{"compound": "Zn2Ge2P3Sb", "space_group": "C2, no. 5", "system": "-1.2% uniaxial strain along [010]", "method": "DD-r²SCANH", "calculated bandgap energy [eV]": 1.4}
{"compound": "Ge7S2SeTe4", "space_group": "R3m, no. 160", "method": "PET-MAD-S 1.6 (machine-learned potential)", "remark": "doubtful: the cell is unstable against strain in DFT", "G_H [GPa]": 21.59, "VRH Young's modulus [GPa]": 52.36, "elastic modulus C11 [GPa]": 84.28, "elastic modulus C12 [GPa]": 23.52, "elastic modulus C13 [GPa]": 21.70, "elastic modulus C33 [GPa]": 24.65}
{"compound": "copper(I) tetraiodomercurate(II) (Cu2HgI4)", "space_group": "P-42m, no. 111", "method": "GGA-PBEsol", "remark": "without LO-TO splitting", "highest-frequency Γ mode without LO–TO splitting [cm^-1]": 150}
{"compound": "KBaSb", "space_group": "P63/mmc, no. 194", "method": "r²SCAN", "calculated minimum direct band gap [eV]": 0.932}
{"compound": "Sr2SbSnBi", "space_group": "P21/m, no. 11", "method": "GGA-PBEsol", "formation enthalpy [eV/atom]": -0.6}
{"compound": "LuBiO4", "space_group": "C2/c, no. 15", "method": "DFT-LDA", "remark": "doubtful: it includes the strain energy of another functional's geometry", "formation enthalpy [eV/atom]": -2.4}
{"compound": "Rb2SrSn2Se4", "space_group": "C2/m, no. 12", "method": "GGA-PBEsol", "effective mass of electrons [m_0]": 0.30}
{"compound": "Be2Zn2Te3S", "space_group": "Pm", "method": "r²SCAN", "cell volume per atom [Å³ per atom]": 23}
{"compound": "Ta2Pb", "space_group": "I4/mmm, no. 139", "system": "-3.6% biaxial strain in the (110) plane", "method": "PBEsol+SOC", "calculated bandgap energy [eV]": 0.0}
{"compound": "CdZn2In2O6", "space_group": "R3m, no. 160", "system": "+3% biaxial strain in the (11-20) plane, other dimensions held", "method": "DSH", "calculated minimum direct band gap [eV]": 2.648}
{"compound": "CoAl5", "space_group": "P4/mmm, no. 123", "method": "DFT-LDA", "cell volume per atom [Å³ per atom]": 14}
{"compound": "VMoSi3Ge", "space_group": "Cm", "system": "+4.5% biaxial strain in the (100) plane", "method": "r²SCAN", "cell volume per atom [Å³ per atom]": 14}
{"compound": "SrLaPt2As2", "space_group": "P-3m1", "method": "r²SCAN", "ρ_ab (phonon-limited, 300 K) [μΩ cm]": 16.50, "phonon contribution to the c-axis resistivity at room temperature [μΩ cm]": 1131, "electron-phonon coupling parameter": 0.304, "electron mean free path at room temperature [nm]": 12.63}
{"compound": "LiSrBi", "space_group": "P63/mmc, no. 194", "method": "AM05", "remark": "doubtful", "effective mass of electrons [m_0]": 0.05}
{"compound": "H2InBr5", "space_group": "P1, no. 1", "method": "HSE06+D3(BJ)", "calculated bandgap energy [eV]": 4.0}
{"compound": "Ca2AuCuP2", "space_group": "P-6m2", "system": "+1% biaxial strain in the (10-10) plane", "method": "LAK", "N(E) within ~0.2 eV of E_F [states/eV per atom]": 0.152}
{"compound": "ZrMo2SiC4", "space_group": "P3m1, no. 156", "system": "+1% biaxial strain in the (10-10) plane, other dimensions held", "method": "r²SCAN", "lowest ω_opt(Γ) (< 0 if imaginary) [cm^-1]": 84.22}
{"compound": "Sn2Pb2S3Se", "space_group": "Pmmm, no. 47", "method": "GGA-PBEsol", "bulk modulus B [GPa]": 59}
{"compound": "LiCuGa2Se4", "space_group": "I-42m, no. 121", "system": "+1% uniaxial strain along [100], other dimensions held", "method": "GGA-PBEsol", "remark": "without LO-TO splitting", "highest-frequency Γ mode without LO–TO splitting [cm^-1]": 380}
{"compound": "magnesium sulfide (MgS)", "space_group": "P42/mnm, no. 136", "system": "at 6 GPa", "method": "GGA-PBEsol", "average lattice thermal conductivity at room temperature [W/(m K)]": 32.27, "isotropic average of the lattice thermal conductivity tensor at room temperature in the absence of isotopic disorder [W/(m K)]": 34.35}
{"compound": "Pd2Cu3", "space_group": "C2/m, no. 12", "method": "GGA-PBEsol", "lowest ω_opt(Γ) (< 0 if imaginary) [cm^-1]": 138.5, "electron-phonon coupling parameter": 0.086, "electron mean free path at room temperature [nm]": 40.96}
{"compound": "AgIrZn2", "space_group": "I-4m2", "method": "PET-OMat-S (machine-learned potential)", "bulk modulus B [GPa]": 137}
{"compound": "NaAg3TiSe4", "space_group": "P-43m, no. 215", "method": "SCAN", "direction-averaged hole mass m_h (harmonic mean) [m_0]": 0.597}
{"compound": "Pd5Sn7", "space_group": "I4mm, no. 107", "system": "-3% uniaxial strain along [100]", "method": "r²SCAN", "lowest ω_opt(Γ) (< 0 if imaginary) [cm^-1]": 54.09}